First-principles data

A neutral vacant N site (next to 1 In, 3 Sc and 2 Y) in YSc2InN4 (I-4m2) (32-atom supercell, elemental reference states) was studied in DFT (PBE), where its defect formation enthalpy ΔHf equals 2.8 eV.
Within DFT (PBEsol), a neutral vacant P site in FePI (Pmn2_1) (24-atom supercell, elemental reference states) is found to have a defect formation enthalpy ΔHf of 2.9 eV.
A neutral vacant Nb site in niobium phosphide (I4_1md) (in the phosphorus-rich limit, using a cell of 36 atoms) was studied in DFT (PBE) (remark: doubtful), where its defect formation enthalpy ΔHf equals 2.4 eV.
A neutral vacant Al site in Ga2AlAsSb2 (P3m1) (24-atom supercell, elemental reference states) was studied in r2SCAN meta-GGA (remark: doubtful), where its defect formation enthalpy ΔHf equals 2.6 eV.
Within r2SCAN meta-GGA, a neutral vacant Cd site (11-fold site) in Au5Cd8 (I-43m) (in the cadmium-rich limit, using a cell of 26 atoms) (remark: doubtful) is found to have a defect formation enthalpy ΔHf of 0.3 eV.
Within revPBE, a neutral vacant Bi site in Laves phase KBi2 (in the bismuth-rich limit, using a cell of 24 atoms) (remark: doubtful: the k-mesh, or the interpolation on it, may be too coarse) is found to have a defect formation enthalpy ΔHf of 0.9 eV.
Within DFT (PBE), a neutral vacant Ge site (site 5 of 9) in Ge9Si7 (Pm) (in the germanium-rich limit, using a cell of 32 atoms) (remark: doubtful: it includes the strain energy of another functional's geometry) is found to have a defect formation enthalpy ΔHf of 1.9 eV.
Within DFT (PBE), a neutral vacant Mn site in normal spinel manganese gallate (28-atom supercell, elemental reference states) is found to have a defect formation enthalpy ΔHf of 3.6 eV.
A neutral Cr-on-Nb antisite in NbCrN (P4/nmm) (24-atom cell, from the pure elements) was studied in PET-OMat-S (machine-learned potential), where its defect formation enthalpy ΔHf equals 1.5 eV.
Within DFT (PBE), a neutral O interstitial defect in barium disulfide (C2/c) (in the sulfur-rich limit, using a cell of 24 atoms) is found to have a defect formation enthalpy ΔHf of -1.1 eV.
A neutral vacant Cu site (site 2 of 4) in IrCu7 (P4/mmm) (in the copper-rich limit, using a cell of 32 atoms) was studied in PET-OMAD-S (machine-learned potential), where its defect formation enthalpy ΔHf equals 1.6 eV.
Within SevenNet-l3i5 (machine-learned potential), a neutral H interstitial defect in Cd2TiSnO6 (R3) (40-atom supercell, elemental reference states) is found to have a defect formation enthalpy ΔHf of 0.1 eV.
A neutral vacant La site in rocksalt lanthanum monoselenide (Fm-3m) (in the selenium-rich limit, using a cell of 32 atoms) was studied in r2SCAN meta-GGA, where its defect formation enthalpy ΔHf equals -2.5 eV.
A neutral vacant Pt site in K2PtC2 (P-3m1) (30-atom supercell, elemental reference states) was studied in DFT (PBE) (remark: doubtful: it includes the strain energy of another functional's geometry), where its defect formation enthalpy ΔHf equals 2.0 eV.
A neutral vacant O site in rutile germania (P4_2/mnm) (in the germanium-rich limit, using a cell of 24 atoms) was studied in r2SCAN meta-GGA, where its defect formation enthalpy ΔHf equals 2.4 eV.
A neutral H interstitial defect in hexagonal lanthanum(III) chloride (in the lanthanum-rich limit, using a cell of 24 atoms) was studied in DFT (PBEsol) (remark: doubtful: it includes the strain energy of another functional's geometry), where its defect formation enthalpy ΔHf equals 2.9 eV.
Within r2SCAN+rVV10, a neutral Te-on-Pt antisite in PtPdTe4 (P21/c) (24-atom cell, from the pure elements) (remark: doubtful: it includes the strain energy of another functional's geometry) is found to have a defect formation enthalpy ΔHf of 2.8 eV.
Within DFT (PBEsol), a neutral O interstitial defect in SiSn (Cm) (in the silicon-rich limit, using a cell of 30 atoms) is found to have a defect formation enthalpy ΔHf of -3.8 eV.
A neutral S-on-Se antisite (site 3 of 3) in In3GaSe3S (P3m1) (32-atom supercell, elemental reference states) was studied in r2SCAN+D3(BJ)-ATM (remark: doubtful: it includes the strain energy of another functional's geometry), where its defect formation enthalpy ΔHf equals -0.2 eV.
Within WC, a neutral H interstitial in In7AlN8 (P-42m) (32-atom cell, from the pure elements) (remark: doubtful: it includes the strain energy of another functional's geometry) is found to have a defect formation enthalpy ΔHf of 0.5 eV.
A neutral O interstitial defect in boron subphosphide (R-3m) (in the phosphorus-rich limit, using a cell of 28 atoms) was studied in SevenNet-l3i5+D3(BJ) (machine-learned potential), where its defect formation enthalpy ΔHf equals -1.7 eV.
Within AM05, a neutral vacant Bi site (site 2 of 4) in Bi2Se (P-3m1) (in the selenium-rich limit, using a cell of 36 atoms) (remark: doubtful: it includes the strain energy of another functional's geometry) is found to have a defect formation enthalpy ΔHf of 1.0 eV.
Within DFT (PBEsol), a neutral Zn-on-Mg antisite in MgZnO2 (P-4m2) (32-atom supercell, elemental reference states) is found to have a defect formation enthalpy ΔHf of 2.3 eV.
Within PET-OMat-S (machine-learned potential), a neutral N-on-C antisite in Hf2Ti3CN4 (R3m) (40-atom cell, from the pure elements) is found to have a defect formation enthalpy ΔHf of -1.6 eV.